First-principles data

chlorine at the coincidence interface joining Ru(0001) to bcc Ta(110), one impurity atom per 0.76 nm², near-coincidence match of 6:5 surface cells, in-plane rotation 19.5°, misfit accommodated by straining the tantalum 0.2% and -1.8%
functional: r2SCAN meta-GGA
remark: not checked against measurements; an idealized interface, with no sites tried inside the Ta; the conductor would break within itself first
solute segregation energy to the free Ru fracture surface relative to a substitutional site in bulk Ru (negative if bound): -6.37 eV